ScAl2Si2 [P-3m1, no. 164] was studied in r2SCAN+rVV10 (remark: doubtful: it includes the strain energy of another functional's geometry), where its E_form equals -0.33 eV/atom.

Within DFT-LDA, Co6BSiGe [P-6] is found to have an E_form of -0.32 eV/atom.